First-principles data

crystal  symmetry  system  method  remark  result  experiment
Au2Bi3In  No. 123  -  r2SCAN+D4  doubtful  density of states within about 0.2 eV of the Fermi energy 0.427 states/eV per atom  -
BeTl2TiTe4  Fmm2  -  r2SCAN meta-GGA  doubtful  electron band mass 0.71 mₑ  -
BaSn2Te3  P-3m1  P3m1 order with 33% unlike pairs  DFT (PBEsol)  -  atomic volume 34.7 Å³ per atom  -
BiCu  No. 51  -  HSE06+D3(BJ)  -  computed band gap 0.00 eV  BiCu (NiAs type, P63/mmc): band gap 0 eV (a metal, no gap)